The B(Mg)–Ti(Mg) complex in magnesium oxide (MgO) (charge +2, spin 1/2, about C1 symmetry, nucleus: Mg with 6 O at 2.07 to 2.24 Å, 2.94 Å from the atom with the most spin) was studied in PBEsol on HSE06 geometries, where its ²⁵Mg NQCC equals 5.36 MHz and its N↑ − N↓ in the atom's Voronoi cell equals 0.004 electrons.